Compound	Space group	Functional	Calculated band gap [eV]
Al$_5$Mn$_6$Si$_6$	I4mm	r2SCAN+rVV10	0.00
GaIn$_3$LiP$_3$TeS	Imm2	hybrid DFT (HSE06)	1.09
V$_4$CeO$_{12}$	I4$_1$/acd	hybrid DFT (HSE06)	3.14
VCoO$_4$	Cmcm	hybrid DFT (HSE06)	3.10
LaBi3Ge3Se9S3	R3c	hybrid DFT (HSE06)	1.89
LaAlN2	Pbca	hybrid DFT (HSE06)	3.06
NbSb3O7	P-1	r2SCANh	3.26
Cu2CdSnSe2S2	C2	hybrid DFT (HSE06)	0.86
CaNaKSiS$_4$	P2$_1$	hybrid DFT (HSE06)	4.17
CaGa2As2	R-3m	hybrid DFT (HSE06)	0.41
MgZnWO4F2	P2/c	r2SCANh	4.42
CaFe2O4-type Gd$_2$BaO$_4$	-	hybrid DFT (HSE06)	4.68